First-principles data

crystal, symmetry, method, plasma frequency [eV], rms Fermi velocity [×10⁵ m/s], resistivity times mean free path [×10⁻¹⁶ Ω m²], lowest plasma frequency [eV], highest plasma frequency [eV], resistivity times mean free path along best axis [×10⁻¹⁶ Ω m²]
YScPd6, P4/mmm, DFT-r2SCAN, 4.47, 5.08, 14.9, 4.40, 4.61, 14.2